B33 ZrNi (Cmcm) / PW91 / density of states within about 0.2 eV of the Fermi level 0.711 states/eV per atom / mean Fermi velocity 3.060 10⁵ m/s
PtNi<sub>3</sub>(100) surface (#12), 8.5 Å slab / DFT-PBEsol / density of states within about 0.2 eV of the Fermi level 1.719 states/eV per atom / spin polarisation near the Fermi level -77.65 % / largest spin moment on one atom 0.758 μB
B2 ScCu (Pm-3m), (110) surface, 4.6 Å film / DFT-PBE / density of states within about 0.2 eV of the Fermi level 1.052 states/eV per atom
Ti<sub>2</sub>Mo<sub>2</sub>CN<sub>3</sub>(100) surface (#44), 4.3 Å slab / DFT-PBEsol / density of states within about 0.2 eV of the Fermi level 0.649 states/eV per atom
FeB-type TiSi(001) surface (#62), 12.4 Å slab / DFT-PBEsol / density of states within about 0.2 eV of the Fermi level 0.778 states/eV per atom
B20 NiSi / WC / density of states within about 0.2 eV of the Fermi level 0.342 states/eV per atom
PdGa2Al2Ge (R3m), (11-20) surface, 8.6 Å film / DFT-PBEsol / density of states within about 0.2 eV of the Fermi level 0.336 states/eV per atom
ordered Hf<sub>0.5</sub>Zr<sub>0.5</sub>As<sub>2</sub>(100) surface (#31), 3.6 Å slab / DFT-PBE / density of states within about 0.2 eV of the Fermi level 0.237 states/eV per atom
Li<sub>2</sub>Si (#166) / DFT-PBEsol / density of states within about 0.2 eV of the Fermi level 0.179 states/eV per atom
NiZnAs<sub>2</sub>Te<sub>2</sub>(100) surface (#31), 6.5 Å slab / DFT-r2SCAN / density of states within about 0.2 eV of the Fermi level 0.735 states/eV per atom
Lu(0001) surface (#194), 8.0 Å slab / DFT-PBEsol / density of states within about 0.2 eV of the Fermi level 2.125 states/eV per atom
V2CN (P4/mmm), (110) surface, 8.3 Å film / DFT (LDA) / density of states within about 0.2 eV of the Fermi level 0.768 states/eV per atom
YInN<sub>2</sub> (#123) / vdW-DF-cx (remark: doubtful) / density of states within about 0.2 eV of the Fermi level 0.042 states/eV per atom
RhPb<sub>2</sub>(101) surface (#140), 8.9 Å slab / DFT-PBEsol / density of states within about 0.2 eV of the Fermi level 0.612 states/eV per atom
ScBC, (11-20) surface slab, around 7 angstroms thick, outermost scandium swapped out for hafnium / optB88-vdW / density of states within about 0.2 eV of the Fermi level 0.257 states/eV per atom
Cu3Au-type ScIr<sub>3</sub>(111) surface, 11.2 Å slab / DFT (LDA) / density of states within about 0.2 eV of the Fermi level 1.038 states/eV per atom